Simulation summary

We ran r²SCAN on the Ca4P2O (103) surface [No. 139] (top layer a half-occupied layer of Ca, then P) and found that its unoccupied surface-state depth (E_c − E_ss) is 0.57 eV and its mean tensile surface stress (τ_11 + τ_22)/2 is 0.0 N/m.

When the beta-calcium tetraborate (100) surface (top layer a half-occupied layer of CaO, then B) is calculated with r²SCAN, the unoccupied surface-state depth (E_c − E_ss) is 2.29 eV and the mean tensile surface stress (τ_11 + τ_22)/2 is -1.5 N/m.

When the trirutile nickel tantalate (001) surface (top layer a half-occupied layer of NiO2, then TaO2) is calculated with r2SCAN+U, the unoccupied surface-state depth (E_c − E_ss) is 0.30 eV and the mean tensile surface stress (τ_11 + τ_22)/2 is -0.1 N/m.

We ran r²SCAN on the ZrPdF6 (01-12) surface [No. 148] (top layer F, then 2 F) and found that its unoccupied surface-state depth (E_c − E_ss) is 0.85 eV and its mean tensile surface stress (τ_11 + τ_22)/2 is 0.1 N/m.

We ran r²SCAN on the K2NiF4-type C2S (110) surface [No. 139] (top layer a half-occupied layer of O, then Ca2SiO2) and found that its unoccupied surface-state depth (E_c − E_ss) is 0.51 eV and its mean tensile surface stress (τ_11 + τ_22)/2 is 0.1 N/m.

We ran r²SCAN on the CrMgCa2N4 (110) surface [No. 31] (top layer Mg, then CaN) and found that its unoccupied surface-state depth (E_c − E_ss) is 0.27 eV and its mean tensile surface stress (τ_11 + τ_22)/2 is 0.8 N/m.

We ran r²SCAN on the (001) surface of orthorhombic Sr2Si [Pnma] (ending in Sr over Si) and found that its unoccupied surface-state depth (E_c − E_ss) is 0.28 eV and its mean tensile surface stress (τ_11 + τ_22)/2 is 0.0 N/m.

When the (100) surface of Ni2SiO4 [Pnma] (ending in Ni over 2 O) is calculated with r2SCAN+U, the unoccupied surface-state depth (E_c − E_ss) is 1.31 eV and the mean tensile surface stress (τ_11 + τ_22)/2 is -1.4 N/m.